With rev-vdW-DF2 with spin-orbit coupling, we obtain for 3L MoS2 (AbA-BcB-CaC) (stacking listed bottom to top, anions in uppercase, symmetric dual-gate doping, electronic temperature 300 K, fixed atomic positions) (remark: not checked against measurements; rough if the carriers fill a light pocket) a Fermi level minus the valence band maximum with 3×10¹³ holes per cm² of -83 meV, a Fermi level minus the valence band maximum with 1×10¹³ holes per cm² of -16 meV, a Fermi level minus the valence band maximum with 0.3×10¹³ holes per cm² of 26 meV, a Fermi level minus the conduction band minimum with 0.3×10¹³ electrons per cm² of -59 meV, a Fermi level minus the conduction band minimum with 1×10¹³ electrons per cm² of -26 meV and a Fermi level minus the conduction band minimum with 3×10¹³ electrons per cm² of 10 meV. With rev-vdW-DF2, we obtain for a 4-layer stack of BN in Ab Bc Ab Bc stacking (sites lettered from the bottom, anions in capitals, doped by two symmetric gates, carriers at 300 K, atoms held fixed) (remark: not checked against measurements; rough if the carriers fill a light pocket) a Fermi level minus the valence band maximum with 3×10¹³ holes per cm² of -1 meV, a Fermi level minus the valence band maximum with 1×10¹³ holes per cm² of 34 meV and a Fermi level minus the valence band maximum with 0.3×10¹³ holes per cm² of 64 meV. With r2SCAN+rVV10, we obtain for 3L WSe2 (AbA-BcB-CaC) (stacking listed bottom to top, anions in uppercase, symmetric dual-gate doping, electronic temperature 300 K, fixed atomic positions) (remark: not checked against measurements; rough if the carriers fill a light pocket) a Fermi level minus the valence band maximum with 3×10¹³ holes per cm² of -70 meV, a Fermi level minus the valence band maximum with 1×10¹³ holes per cm² of -12 meV, a Fermi level minus the valence band maximum with 0.3×10¹³ holes per cm² of 29 meV, a Fermi level minus the conduction band minimum with 0.3×10¹³ electrons per cm² of -68 meV, a Fermi level minus the conduction band minimum with 1×10¹³ electrons per cm² of -34 meV and a Fermi level minus the conduction band minimum with 3×10¹³ electrons per cm² of -1 meV. Calculations on two-layer GaSe in parallel orientation (lower layer AbbA, upper layer BccB) (stacking listed bottom to top, anions in uppercase, symmetric dual-gate doping, electronic temperature 300 K, fixed atomic positions) with r2SCAN+rVV10 (remark: not checked against measurements; rough if the carriers fill a light pocket) yield a Fermi level minus the valence band maximum with 3×10¹³ holes per cm² of 19 meV, a Fermi level minus the valence band maximum with 1×10¹³ holes per cm² of 53 meV, a Fermi level minus the valence band maximum with 0.3×10¹³ holes per cm² of 86 meV, a Fermi level minus the conduction band minimum with 0.3×10¹³ electrons per cm² of -13 meV, a Fermi level minus the conduction band minimum with 1×10¹³ electrons per cm² of 32 meV and a Fermi level minus the conduction band minimum with 3×10¹³ electrons per cm² of 86 meV. Calculations on a vertical heterojunction of single-layer MoSe2 over single-layer WSe2 in parallel AbA BcB stacking (stacking listed bottom to top, anions in uppercase, strained to a common in-plane lattice constant, symmetric dual-gate doping, electronic temperature 300 K, fixed atomic positions) with DFT (LDA) (remark: not checked against measurements; rough if the carriers fill a light pocket) yield a Fermi level minus the valence band maximum with 3×10¹³ holes per cm² of -52 meV, a Fermi level minus the valence band maximum with 1×10¹³ holes per cm² of 1 meV, a Fermi level minus the valence band maximum with 0.3×10¹³ holes per cm² of 39 meV, a Fermi level minus the conduction band minimum with 0.3×10¹³ electrons per cm² of -67 meV, a Fermi level minus the conduction band minimum with 1×10¹³ electrons per cm² of -34 meV and a Fermi level minus the conduction band minimum with 3×10¹³ electrons per cm² of 2 meV. Calculations on 2L α-In2Se3 (AcBbA/BcCaB, tetrahedral sides inward) (stacking listed bottom to top, anions in uppercase, symmetric dual-gate doping, electronic temperature 300 K, fixed atomic positions) with rev-vdW-DF2 with spin-orbit coupling (remark: not checked against measurements; rough if the carriers fill a light pocket) yield a Fermi level minus the valence band maximum with 3×10¹³ holes per cm² of 1 meV, a Fermi level minus the valence band maximum with 1×10¹³ holes per cm² of 34 meV, a Fermi level minus the valence band maximum with 0.3×10¹³ holes per cm² of 65 meV, a Fermi level minus the conduction band minimum with 0.3×10¹³ electrons per cm² of 56 meV, a Fermi level minus the conduction band minimum with 1×10¹³ electrons per cm² of 132 meV and a Fermi level minus the conduction band minimum with 3×10¹³ electrons per cm² of 373 meV. Calculations on two-layer HfSe2 with antiparallel alignment and atomic planes ordered AbC AcB from bottom to top (stacking listed bottom to top, anions in uppercase, symmetric dual-gate doping, electronic temperature 300 K, fixed atomic positions) with rev-vdW-DF2 (remark: not checked against measurements; rough if the carriers fill a light pocket) yield a Fermi level minus the valence band maximum with 3×10¹³ holes per cm² of -123 meV, a Fermi level minus the valence band maximum with 1×10¹³ holes per cm² of -43 meV, a Fermi level minus the valence band maximum with 0.3×10¹³ holes per cm² of 11 meV, a Fermi level minus the conduction band minimum with 0.3×10¹³ electrons per cm² of -56 meV, a Fermi level minus the conduction band minimum with 1×10¹³ electrons per cm² of -25 meV and a Fermi level minus the conduction band minimum with 3×10¹³ electrons per cm² of 10 meV. Calculations on two-layer SnSe2 with antiparallel alignment and atomic planes ordered AbC AcB from bottom to top (stacking listed bottom to top, anions in uppercase, symmetric dual-gate doping, electronic temperature 300 K, fixed atomic positions) with rev-vdW-DF2 (remark: not checked against measurements; rough if the carriers fill a light pocket) yield a Fermi level minus the valence band maximum with 3×10¹³ holes per cm² of 1 meV, a Fermi level minus the valence band maximum with 1×10¹³ holes per cm² of 37 meV, a Fermi level minus the valence band maximum with 0.3×10¹³ holes per cm² of 70 meV, a Fermi level minus the conduction band minimum with 0.3×10¹³ electrons per cm² of -36 meV, a Fermi level minus the conduction band minimum with 1×10¹³ electrons per cm² of 5 meV and a Fermi level minus the conduction band minimum with 3×10¹³ electrons per cm² of 63 meV. With rev-vdW-DF2 with spin-orbit coupling, we obtain for an antiparallel bilayer of WS2 on MoS2 in AbA CbC stacking (sites lettered from the bottom, anions in capitals, strained to a common lattice, doped by two symmetric gates, carriers at 300 K, atoms held fixed) (remark: not checked against measurements; rough if the carriers fill a light pocket) a Fermi level minus the valence band maximum with 3×10¹³ holes per cm² of -59 meV, a Fermi level minus the valence band maximum with 1×10¹³ holes per cm² of -4 meV, a Fermi level minus the valence band maximum with 0.3×10¹³ holes per cm² of 35 meV, a Fermi level minus the conduction band minimum with 0.3×10¹³ electrons per cm² of -35 meV, a Fermi level minus the conduction band minimum with 1×10¹³ electrons per cm² of -5 meV and a Fermi level minus the conduction band minimum with 3×10¹³ electrons per cm² of 14 meV. Calculations on two-layer HfS2 with antiparallel alignment and atomic planes ordered AbC AcB from bottom to top (stacking listed bottom to top, anions in uppercase, symmetric dual-gate doping, electronic temperature 300 K, fixed atomic positions) with r2SCAN+rVV10 (remark: not checked against measurements; rough if the carriers fill a light pocket) yield a Fermi level minus the valence band maximum with 3×10¹³ holes per cm² of -76 meV, a Fermi level minus the valence band maximum with 1×10¹³ holes per cm² of -20 meV, a Fermi level minus the valence band maximum with 0.3×10¹³ holes per cm² of 24 meV, a Fermi level minus the conduction band minimum with 0.3×10¹³ electrons per cm² of -62 meV, a Fermi level minus the conduction band minimum with 1×10¹³ electrons per cm² of -29 meV and a Fermi level minus the conduction band minimum with 3×10¹³ electrons per cm² of 7 meV. Calculations on parallel-stacked bilayer WSi2N4 (AbBcBbA BcCaCcB) (stacking listed bottom to top, anions in uppercase, symmetric dual-gate doping, electronic temperature 300 K, fixed atomic positions) with r2SCAN+rVV10 (remark: not checked against measurements; rough if the carriers fill a light pocket) yield a Fermi level minus the valence band maximum with 3×10¹³ holes per cm² of -63 meV, a Fermi level minus the valence band maximum with 1×10¹³ holes per cm² of -10 meV, a Fermi level minus the valence band maximum with 0.3×10¹³ holes per cm² of 30 meV, a Fermi level minus the conduction band minimum with 0.3×10¹³ electrons per cm² of -19 meV, a Fermi level minus the conduction band minimum with 1×10¹³ electrons per cm² of 18 meV and a Fermi level minus the conduction band minimum with 3×10¹³ electrons per cm² of 60 meV. With r2SCAN+rVV10, we obtain for bilayer WSSe with the S–S interface (Se–W–S/S–W–Se) and AbA BcB stacking (stacking listed bottom to top, anions in uppercase, symmetric dual-gate doping, electronic temperature 300 K, fixed atomic positions) (remark: not checked against measurements; rough if the carriers fill a light pocket) a Fermi level minus the valence band maximum with 3×10¹³ holes per cm² of -90 meV, a Fermi level minus the valence band maximum with 1×10¹³ holes per cm² of -20 meV, a Fermi level minus the valence band maximum with 0.3×10¹³ holes per cm² of 23 meV, a Fermi level minus the conduction band minimum with 0.3×10¹³ electrons per cm² of -41 meV, a Fermi level minus the conduction band minimum with 1×10¹³ electrons per cm² of -14 meV and a Fermi level minus the conduction band minimum with 3×10¹³ electrons per cm² of 6 meV.